Calculated properties

r2SCAN run on MoReFeB2 (Cmmm) finished: net magnetic moment μ = 0.0 μB/atom